Relaxed structures from a DFT study of interstitial Li at the Ga core of the 30° Shockley partial in GaP (F-43m)

They can include metastable forms and reference structures, such as a clean host or a free molecule. Learned potentials proposed many of the starting structures, and made any amorphous part.

The defect in the dipole's cell (Ga288LiP288, charge -1), relaxed in r2SCAN:
577
Lattice="20.6184 -18.908 0.9328 19.5518 18.908 -0.8187 0 0 15.4207" pbc="T T T"
P 12.017 9.043 -0.341
Ga 27.624 9.863 -0.277
P 16.531 5.894 -0.175
Ga 25.436 6.692 -0.194
P 18.742 9.035 -0.155
P 25.416 9.045 -0.199
Ga 14.26 9.82 -0.223
P 14.286 12.19 -0.197
P 21.067 2.744 -0.066
Ga 16.581 3.532 -0.111
Ga 23.278 3.538 -0.09
P 23.223 5.895 -0.143
Ga 18.76 6.675 -0.142
Ga 20.969 9.823 -0.149
P 20.979 12.182 -0.115
Ga 16.53 12.966 -0.123
Ga 23.204 12.978 -0.143
P 23.241 15.333 -0.07
Ga 14.516 0.382 0.033
Ga 21.174 0.386 0.046
P 16.592 15.327 -0.038
Ga 18.837 16.129 -0.011
P 12.333 -0.411 0.103
Ga 25.823 -2.758 0.235
Ga 12.433 -2.762 0.25
P 28.168 -6.678 0.392
Ga 10.291 -5.924 0.417
P 10.257 -3.596 0.406
P 30.423 -3.459 0.396
Ga 30.406 -5.853 0.485
P 8.072 -6.708 0.57
Ga 5.911 -2.759 0.699
Ga 32.691 -2.718 0.821
P 6.021 -0.4 0.877
Ga 3.848 0.394 0.91
P 39.626 -0.41 1.079
Ga 37.437 0.399 1.134
P 32.839 -0.354 1.207
P 4.077 2.759 1.164
Ga 6.357 3.509 1.246
P 6.395 5.886 1.333
Ga 33.171 3.613 1.438
P 33.203 5.956 1.473
Ga 8.648 6.647 1.501
P 10.975 2.688 1.641
P 30.952 2.874 1.596
Ga 28.752 6.752 1.617
P 28.743 9.092 1.629
Ga 10.894 9.85 1.561
Ga 13.192 3.516 1.735
P 13.16 5.886 1.661
P 26.557 5.913 1.725
Ga 15.394 6.672 1.738
P 15.386 9.038 1.718
Ga 24.3 9.825 1.739
P 9.078 -0.541 1.795
P 17.717 2.746 1.838
P 24.399 2.75 1.841
Ga 19.937 3.529 1.85
Ga 26.599 3.555 1.783
P 19.882 5.888 1.793
Ga 22.103 6.676 1.785
P 22.08 9.033 1.775
Ga 17.622 9.82 1.77
P 17.641 12.182 1.805
P 24.298 12.176 1.77
Ga 19.875 12.973 1.823
P 28.886 -0.392 1.885
Ga 24.523 0.392 1.945
P 19.928 15.333 1.905
Ga 22.164 16.137 1.884
P 15.616 -0.397 2.002
P 22.32 -0.406 1.973
Ga 11.162 0.337 2.021
Ga 17.829 0.388 1.975
P 18.013 -16.141 2.125
Ga 20.244 -15.346 2.097
P 20.232 -3.546 2.104
Ga 15.749 -2.753 2.117
Ga 22.453 -2.764 2.111
P 20.301 -12.984 2.169
Ga 15.871 -12.176 2.22
Ga 22.538 -12.202 2.184
P 15.87 -9.823 2.239
P 22.554 -9.838 2.207
Ga 18.092 -9.042 2.201
P 18.068 -6.685 2.181
P 24.781 -6.696 2.223
Ga 13.599 -5.895 2.245
Ga 20.29 -5.904 2.171
P 13.543 -3.542 2.191
P 26.972 -3.541 2.203
Ga 29.202 -2.722 2.247
Ga 24.792 -9.063 2.253
Ga 27.015 -5.907 2.294
P 29.282 -9.872 2.396
Ga 11.411 -9.03 2.351
P 11.384 -6.679 2.358
P 31.533 -6.672 2.447
Ga 9.161 -2.759 2.354
Ga 30.926 0.625 2.371
Ga 6.962 -5.936 2.52
P 6.975 -3.602 2.589
Ga 33.784 -5.915 2.651
P 33.835 -3.546 2.734
Ga 36.104 -2.78 2.827
Ga 7.255 0.368 2.835
P 2.761 -0.402 2.853
Ga 0.561 0.398 2.916
P 36.313 -0.417 3.029
Ga 34.131 0.386 3.13
P 7.48 2.722 3.197
P 34.245 2.765 3.325
Ga 32.096 6.739 3.415
Ga 9.763 3.436 3.486
P 9.773 5.834 3.468
P 29.861 6.019 3.533
P 12.015 9.04 3.516
Ga 29.869 3.697 3.55
Ga 12.009 6.656 3.563
Ga 14.256 9.824 3.632
Ga 27.632 9.849 3.58
P 14.348 2.735 3.701
P 27.717 2.759 3.698
Ga 16.577 3.524 3.748
P 16.526 5.887 3.682
P 23.227 5.894 3.71
Ga 18.756 6.671 3.714
Ga 25.441 6.693 3.66
P 18.74 9.032 3.7
P 25.417 9.046 3.656
Ga 20.969 9.821 3.707
P 14.279 12.196 3.659
P 20.98 12.181 3.741
Ga 16.523 12.97 3.734
Ga 23.207 12.975 3.715
Ga 27.789 0.379 3.832
P 21.07 2.744 3.785
Ga 23.28 3.536 3.764
P 16.578 15.333 3.822
P 23.249 15.334 3.793
Ga 18.823 16.131 3.844
P 18.991 -0.402 3.896
P 25.602 -0.409 3.905
Ga 14.47 0.378 3.927
Ga 21.195 0.386 3.886
P 21.341 -16.141 4.016
Ga 23.589 -15.352 4.028
P 16.892 -3.546 4.038
Ga 19.104 -2.759 4.018
P 12.25 -0.415 4.025
Ga 16.911 -15.343 4.066
P 16.966 -12.982 4.131
P 23.648 -12.987 4.113
Ga 19.193 -12.195 4.102
P 19.204 -9.834 4.126
Ga 21.433 -9.053 4.13
P 21.414 -6.692 4.107
Ga 16.948 -5.902 4.106
Ga 23.645 -5.916 4.136
P 23.588 -3.555 4.06
Ga 12.426 -2.764 4.128
Ga 25.813 -2.762 4.096
Ga 25.896 -12.214 4.181
P 12.541 -9.828 4.246
P 25.919 -9.841 4.196
Ga 14.758 -9.04 4.174
P 14.733 -6.69 4.155
P 28.171 -6.673 4.247
P 30.437 -3.449 4.245
Ga 28.163 -9.057 4.298
Ga 10.268 -5.891 4.309
Ga 30.411 -5.844 4.337
P 10.22 -3.529 4.323
P 8.066 -6.715 4.431
Ga 5.929 -2.785 4.557
Ga 32.726 -2.743 4.669
P 6.108 -0.421 4.742
Ga 3.903 0.395 4.792
Ga 31.002 0.627 4.83
P 39.583 -0.406 4.93
Ga 37.384 0.399 4.997
P 4.082 2.762 5.023
P 33.054 -0.415 5.075
Ga 6.347 3.535 5.102
P 6.392 5.902 5.191
Ga 33.188 3.622 5.276
P 33.21 5.963 5.321
P 30.986 2.887 5.431
Ga 8.646 6.653 5.358
Ga 10.893 9.853 5.416
P 10.937 2.663 5.508
P 13.148 5.868 5.519
Ga 28.752 6.743 5.488
P 28.745 9.081 5.493
Ga 13.183 3.492 5.595
Ga 26.597 3.552 5.617
P 19.886 5.889 5.647
P 26.554 5.909 5.579
Ga 15.387 6.662 5.593
Ga 22.107 6.674 5.638
P 15.38 9.03 5.57
P 22.079 9.03 5.631
Ga 17.618 9.814 5.624
Ga 24.3 9.817 5.596
P 24.293 12.168 5.632
P 29.043 -0.35 5.739
P 17.73 2.745 5.69
P 24.396 2.748 5.696
Ga 19.947 3.53 5.703
P 17.637 12.177 5.656
Ga 19.871 12.969 5.676
Ga 22.151 16.136 5.737
P 15.686 -0.409 5.82
P 22.301 -0.409 5.836
Ga 17.88 0.388 5.809
Ga 24.497 0.389 5.815
P 19.92 15.33 5.754
P 17.999 -16.141 5.98
Ga 20.233 -15.346 5.952
P 20.297 -12.983 6.024
Ga 22.534 -12.199 6.039
P 18.069 -6.686 6.035
Ga 20.29 -5.905 6.026
P 13.581 -3.571 6.026
P 20.231 -3.547 5.959
Ga 15.779 -2.766 5.962
Ga 22.45 -2.766 5.966
Ga 11.169 0.341 6.018
Ga 15.875 -12.173 6.071
P 15.873 -9.822 6.092
P 22.554 -9.834 6.062
Ga 24.793 -9.057 6.112
Ga 18.094 -9.042 6.056
P 24.786 -6.689 6.08
Ga 13.62 -5.923 6.091
Ga 27.023 -5.894 6.148
P 26.991 -3.524 6.055
Ga 29.228 -2.692 6.095
Ga 11.424 -9.077 6.187
P 11.415 -6.74 6.177
P 29.281 -9.869 6.252
P 31.529 -6.669 6.303
Ga 6.958 -5.962 6.385
Ga 9.167 -2.889 6.364
Ga 33.78 -5.916 6.516
P 6.952 -3.622 6.472
P 33.825 -3.549 6.611
Ga 36.089 -2.77 6.692
P 2.736 -0.402 6.686
Ga 0.545 0.401 6.744
Ga 7.07 0.386 6.759
P 36.267 -0.404 6.92
Ga 34.072 0.427 7.04
P 7.459 2.725 7.049
P 9.162 -0.606 7.079
P 34.237 2.791 7.189
P 9.766 5.836 7.325
Ga 32.096 6.723 7.271
Ga 9.759 3.443 7.362
Ga 29.879 3.612 7.385
P 29.874 5.959 7.385
Ga 12.006 6.655 7.419
P 12.013 9.039 7.369
Ga 27.626 9.836 7.437
P 27.704 2.776 7.545
P 16.533 5.894 7.535
Ga 25.439 6.681 7.516
P 25.414 9.034 7.512
Ga 14.256 9.817 7.488
P 14.282 12.186 7.512
Ga 27.855 0.425 7.627
P 14.373 2.735 7.552
P 21.074 2.743 7.643
Ga 16.594 3.534 7.598
Ga 23.284 3.535 7.62
P 23.225 5.891 7.567
Ga 18.762 6.674 7.567
P 18.74 9.033 7.555
Ga 20.967 9.819 7.562
P 20.971 12.177 7.597
Ga 16.525 12.965 7.586
Ga 23.195 12.967 7.573
P 23.216 15.322 7.65
P 25.653 -0.397 7.733
Ga 14.625 0.386 7.747
P 16.583 15.327 7.669
Ga 18.825 16.13 7.697
P 12.472 -0.45 7.826
P 18.991 -0.402 7.761
Ga 21.194 0.385 7.752
P 21.336 -16.139 7.869
Ga 16.908 -15.338 7.927
Ga 23.584 -15.35 7.887
P 16.899 -3.55 7.898
P 23.594 -3.547 7.914
Ga 19.109 -2.759 7.875
Ga 25.821 -2.752 7.943
P 16.964 -12.977 7.988
P 23.645 -12.985 7.967
Ga 19.191 -12.193 7.959
Ga 25.895 -12.219 8.046
P 19.204 -9.831 7.982
Ga 14.757 -9.05 8.031
Ga 21.433 -9.05 7.986
P 14.737 -6.699 8.015
P 21.416 -6.688 7.963
Ga 16.951 -5.906 7.963
Ga 23.647 -5.91 7.991
Ga 12.494 -2.816 7.97
P 12.539 -9.842 8.106
P 25.918 -9.845 8.055
P 28.167 -6.675 8.104
Ga 10.324 -6.059 8.146
P 30.423 -3.453 8.104
Ga 28.16 -9.058 8.155
Ga 30.406 -5.846 8.195
P 10.348 -3.751 8.154
P 8.075 -6.736 8.287
Ga 5.877 -2.782 8.423
Ga 32.693 -2.714 8.533
P 5.924 -0.416 8.624
Ga 3.771 0.409 8.667
P 39.607 -0.409 8.774
Ga 37.421 0.4 8.829
P 32.88 -0.362 8.929
P 4.062 2.764 8.886
Ga 6.346 3.508 8.981
Ga 33.172 3.613 9.149
P 6.39 5.884 9.054
P 33.204 5.957 9.186
Ga 8.643 6.648 9.221
P 10.989 2.682 9.345
P 30.953 2.901 9.316
Ga 28.758 6.734 9.324
P 28.749 9.072 9.343
Ga 10.892 9.85 9.272
P 9.225 -0.619 9.364
Ga 13.213 3.516 9.445
P 13.162 5.885 9.37
P 26.559 5.906 9.437
Ga 15.397 6.672 9.449
P 15.384 9.037 9.428
Ga 24.303 9.823 9.449
P 17.731 2.748 9.546
Ga 26.605 3.549 9.486
P 19.887 5.892 9.502
Ga 22.107 6.678 9.494
P 22.082 9.034 9.485
Ga 17.62 9.817 9.481
P 17.634 12.179 9.514
P 24.302 12.175 9.481
Ga 19.866 12.968 9.535
P 28.879 -0.396 9.595
P 24.404 2.748 9.553
Ga 19.948 3.533 9.558
P 19.908 15.328 9.614
Ga 22.137 16.132 9.601
P 15.697 -0.406 9.704
P 22.328 -0.404 9.69
Ga 11.324 0.349 9.698
Ga 17.887 0.391 9.682
Ga 24.535 0.39 9.656
P 18.005 -16.14 9.833
Ga 20.234 -15.343 9.808
P 20.236 -3.544 9.817
Ga 15.791 -2.764 9.824
Ga 22.457 -2.762 9.822
Ga 30.935 0.631 9.845
P 20.296 -12.981 9.879
Ga 15.87 -12.176 9.931
Ga 22.533 -12.199 9.897
P 22.551 -9.835 9.919
Ga 18.092 -9.042 9.913
P 18.07 -6.685 9.894
P 24.778 -6.695 9.937
Ga 20.292 -5.903 9.883
P 13.597 -3.577 9.901
P 26.97 -3.54 9.913
P 15.871 -9.824 9.953
Ga 24.79 -9.061 9.97
Ga 13.626 -5.929 9.953
Ga 27.013 -5.905 10.005
Ga 9.217 -2.906 10.032
Ga 29.2 -2.72 9.954
P 29.279 -9.872 10.108
Ga 11.433 -9.098 10.061
P 11.432 -6.768 10.068
P 31.531 -6.671 10.156
Ga 6.969 -5.942 10.233
P 6.982 -3.599 10.299
Ga 33.783 -5.919 10.363
P 33.835 -3.551 10.445
Ga 36.103 -2.782 10.539
Ga 7.238 0.32 10.509
P 2.679 -0.408 10.569
Ga 0.505 0.403 10.623
P 36.328 -0.421 10.743
Ga 34.146 0.369 10.835
P 7.517 2.675 10.893
P 34.247 2.756 11.036
Ga 32.102 6.732 11.135
Ga 9.796 3.425 11.216
P 9.778 5.826 11.174
P 12.015 9.04 11.224
Ga 29.875 3.698 11.259
P 29.864 6.019 11.255
Ga 12.012 6.656 11.273
Ga 14.256 9.822 11.344
Ga 27.632 9.847 11.286
P 14.368 2.741 11.408
P 27.722 2.768 11.413
P 16.533 5.893 11.391
P 23.228 5.894 11.421
Ga 18.761 6.674 11.423
Ga 25.441 6.692 11.367
P 18.742 9.034 11.41
P 25.418 9.044 11.366
Ga 20.97 9.822 11.417
P 14.278 12.193 11.37
P 20.979 12.18 11.45
Ga 16.522 12.966 11.445
Ga 23.204 12.975 11.424
Ga 27.808 0.395 11.541
P 21.072 2.745 11.497
Ga 16.59 3.532 11.454
Ga 23.281 3.537 11.472
P 16.575 15.328 11.533
P 23.242 15.33 11.493
P 18.999 -0.4 11.624
P 25.62 -0.404 11.624
Ga 14.545 0.383 11.597
Ga 21.202 0.388 11.604
Ga 18.817 16.129 11.559
P 21.329 -16.138 11.728
Ga 19.11 -2.758 11.734
P 12.362 -0.424 11.669
Ga 16.908 -15.343 11.778
Ga 23.579 -15.348 11.752
P 16.964 -12.981 11.844
P 23.643 -12.984 11.826
Ga 19.19 -12.193 11.815
P 19.202 -9.832 11.839
Ga 21.431 -9.05 11.842
P 21.413 -6.689 11.821
Ga 16.952 -5.902 11.823
Ga 23.644 -5.911 11.848
P 16.901 -3.546 11.762
P 23.59 -3.55 11.774
Ga 12.459 -2.783 11.809
Ga 25.817 -2.759 11.808
Ga 25.896 -12.225 11.906
P 25.919 -9.848 11.91
Ga 14.761 -9.043 11.892
P 14.739 -6.693 11.88
P 12.547 -9.839 11.979
Ga 28.162 -9.059 12.011
P 28.171 -6.674 11.957
Ga 10.304 -5.96 11.981
Ga 30.41 -5.844 12.048
P 10.285 -3.627 11.974
P 30.436 -3.447 11.955
P 8.078 -6.72 12.137
Ga 5.912 -2.757 12.266
Ga 31.017 0.626 12.305
Ga 32.727 -2.745 12.377
P 6.028 -0.404 12.425
Ga 3.85 0.388 12.475
P 39.573 -0.409 12.654
Ga 37.384 0.399 12.71
P 4.082 2.752 12.73
P 33.051 -0.412 12.787
Ga 6.373 3.472 12.824
P 6.402 5.861 12.898
Ga 33.197 3.618 12.987
P 33.212 5.96 13.043
P 30.993 2.863 13.149
Ga 8.649 6.64 13.069
Ga 10.893 9.849 13.126
P 9.075 -0.558 13.209
P 10.982 2.678 13.208
P 13.161 5.884 13.226
Ga 28.748 6.756 13.195
P 28.744 9.093 13.206
Ga 13.198 3.512 13.302
Ga 26.59 3.56 13.324
P 26.553 5.916 13.291
Ga 15.395 6.672 13.303
Ga 22.107 6.678 13.348
P 15.386 9.037 13.281
P 22.082 9.034 13.34
Ga 17.622 9.817 13.335
Ga 24.303 9.826 13.304
P 24.302 12.177 13.335
P 17.727 2.748 13.403
P 24.393 2.751 13.408
Ga 19.944 3.532 13.414
P 19.886 5.891 13.358
P 17.641 12.179 13.368
Ga 19.874 12.97 13.387
Ga 22.157 16.136 13.444
P 15.661 -0.399 13.548
P 29.089 -0.337 13.466
Ga 17.861 0.391 13.531
Ga 24.496 0.393 13.525
P 19.925 15.33 13.464
P 22.3 -0.406 13.555
Ga 11.16 0.318 13.572
P 17.998 -16.141 13.691
Ga 20.231 -15.344 13.666
P 20.296 -12.981 13.736
Ga 20.288 -5.903 13.741
P 13.567 -3.552 13.749
P 20.229 -3.545 13.678
Ga 15.767 -2.756 13.677
Ga 22.449 -2.764 13.681
Ga 15.876 -12.172 13.786
Ga 22.532 -12.196 13.753
P 15.871 -9.82 13.813
P 22.554 -9.832 13.773
Ga 24.794 -9.056 13.823
Ga 18.092 -9.04 13.771
P 18.066 -6.683 13.755
P 24.788 -6.687 13.79
Ga 13.611 -5.904 13.806
P 26.996 -3.52 13.766
Ga 29.235 -2.693 13.81
Ga 11.421 -9.057 13.911
P 11.407 -6.718 13.907
Ga 27.026 -5.893 13.858
Ga 9.173 -2.76 13.905
P 29.281 -9.877 13.96
P 31.529 -6.672 14.012
Ga 6.965 -5.928 14.086
Ga 33.78 -5.918 14.227
P 6.977 -3.593 14.156
P 33.825 -3.549 14.322
Ga 36.092 -2.781 14.405
P 2.729 -0.405 14.393
Ga 7.305 0.313 14.431
Ga 0.546 0.4 14.461
P 36.286 -0.415 14.64
Ga 34.107 0.421 14.746
P 7.507 2.688 14.771
P 34.245 2.788 14.903
Li 30.998 0.833 15.046
P 9.778 5.834 15.03
Ga 32.1 6.743 14.987
Ga 9.78 3.435 15.063
Ga 29.859 3.649 15.098
P 29.875 5.982 15.096
Ga 12.011 6.659 15.127
Ga 27.833 0.427 15.346
P 14.36 2.742 15.264
P 27.695 2.783 15.256
P 25.646 -0.401 15.444
P 18.966 -0.399 15.483
P 21.34 -16.14 15.577
Ga 23.591 -15.353 15.592
Ga 16.919 -15.338 15.64
P 16.88 -3.54 15.618
P 23.595 -3.548 15.625
Ga 19.094 -2.757 15.59
P 16.966 -12.978 15.701
P 23.649 -12.987 15.675
Ga 19.194 -12.193 15.672
Ga 25.902 -12.228 15.745
P 19.206 -9.832 15.694
Ga 14.751 -9.034 15.746
Ga 21.435 -9.05 15.697
P 14.722 -6.681 15.735
P 21.418 -6.689 15.674
Ga 16.939 -5.897 15.679
Ga 23.648 -5.91 15.701
P 25.921 -9.851 15.759
P 12.531 -9.817 15.832
Ga 28.162 -9.063 15.862
